cesium calcium cadmium telluride Cs2CaCd2Te4 (C2/m) by r2SCAN => hole eff. mass (directional harmonic avg.) 0.602 mₑ
SrMgYTaO6 (F-43m) by rMS-RPBEl => hole eff. mass (directional harmonic avg.) 1.145 mₑ
In5AlP5Sb (Pmm2), uniaxial strain ε = -1% along [100] by r2SCAN => hole eff. mass (directional harmonic avg.) 0.353 mₑ, energy relative to the unstrained structure 0.796 meV per atom, axial stress under uniaxial loading (tensile positive) -0.957 GPa
vacancy-ordered double perovskite cesium hexachloroplatinate by WC => hole eff. mass (directional harmonic avg.) 3.266 mₑ
tungsten trioxide (P-421m), uniaxial strain ε = -0.8% along [001] by PBEsol (remark: doubtful) => hole eff. mass (directional harmonic avg.) 1.700 mₑ
scandium aluminum oxide Sc3AlO6 (R3) by r2SCAN (remark: doubtful) => hole eff. mass (directional harmonic avg.) 1.412 mₑ
LaYLu2O6 (P4/mmm) by PBEsol => hole eff. mass (directional harmonic avg.) 0.792 mₑ
C10H6O6 (C2/c), P = 6 GPa by r2SCAN+rVV10 => hole eff. mass (directional harmonic avg.) 1.431 mₑ